According to r²SCAN, Ac$_2$HfS$_5$ (space group Pnma) has a formation energy from the elements of -2.29 eV/atom.
At the LDA level, rhombohedral NaSc7HfTiN10 (space group R3m) shows a formation energy from the elements of -2.07 eV/atom.
At the HSE06 level, Ga14O20S (space group P-1) shows a formation energy from the elements of -1.87 eV/atom.
At the r²SCAN level, Cu3AsTe4 (space group Pmn21) shows a formation energy from the elements of -0.05 eV/atom.
At the r2SCAN+U level, W$_9$PoO$_{30}$ (space group P$\bar{1}$) shows a formation energy from the elements of -2.03 eV/atom.
According to HSEsol, CsZr$_2$N$_3$ (space group I4/mmm) has a formation energy from the elements of -1.36 eV/atom.
At the r2SCAN+rVV10 level, Li2AgAlAs2 (space group I-42d) shows a formation energy from the elements of -0.58 eV/atom.
According to r²SCAN, TaGeSi (space group P3$_2$12) has a formation energy from the elements of -0.30 eV/atom.
According to r²SCAN, Mg$_2$Sn$_5$Se$_{12}$ (space group P2/m) has a formation energy from the elements of -0.62 eV/atom.
At the r2SCAN+rVV10 level, Mg$_{11}$Al$_2$O$_2$(NH)$_2$(CN$_2$)$_9$Cl$_2$ (space group P$\bar{3}$m1) shows a formation energy from the elements of -1.06 eV/atom.
At the r2SCAN+rVV10 level, BaSc$_2$Hf$_4$Se$_{12}$ (space group P$\bar{3}$1m) shows a formation energy from the elements of -1.75 eV/atom.
According to HSE06, RhSn$_{12}$Ge$_2$AsO$_{32}$ (space group Fmmm) has a formation energy from the elements of -1.57 eV/atom.